| Compound | Space group | Theory | Result |
|---|---|---|---|
| Sn2SiGeO8 | Immm | r²SCAN | average bond length from Si to its 6 closest atoms 1.828 Å |
| SrPbSiGeO6 | Pmmm | GGA-PBEsol | average bond length from Si to its 6 closest atoms 1.843 Å |
| Ta2WPtSiGe3 | Pm | GGA-PBE | average bond length from Si to its 6 closest atoms 2.615 Å; average bond length from Ge to its 6 closest atoms 2.675 Å |
| SiGeS4O12 | P-1 | r²SCAN | average bond length from Si to its 6 closest atoms 1.781 Å |
| HfSiSn2O8 | Immm | GGA-PBE | average bond length from Si to its 6 closest atoms 1.865 Å |